Simulation summary

Task: estimate the rev-vdW-DF2 result for the band of the N-C stretch of CH2 bonded to C and N (mixed with the N-C stretch of CH3 bonded to N; the higher in wavenumber of 2 such; 2 modes per cell) at the reacting site after the step Hf(NEtMe)4 → Hf(NEtMe)3* + NEtMe* on pristine Si(100) in the p(2×2) asymmetric-dimer structure (1.2 nm² per periodic cell) (remark: the product may have lower forms).
Answer: mean harmonic wavenumber weighted by IR intensity 1161 cm^-1

Q: What does rev-vdW-DF2 give for the band of the skeletal bend at N bonded to two C and Si (mixed with the skeletal bend at Si bonded to two C, N and O; one mode per cell) at the reacting site after the step O-H* + SiMe3(NMe2) → O-SiMe2(NMe2)* + CH4 on amorphous SiO$_2$ surface carrying 4.1 × 10¹⁴ OH/cm² (1.5 nm² per periodic cell) (remark: such values missed their lab check in r2SCAN+rVV10; one small patch, and a learned potential made the glass; the product may have lower forms; less sure, as it couples to atoms that were held)?
A: The harm. freq. is 411 cm^-1.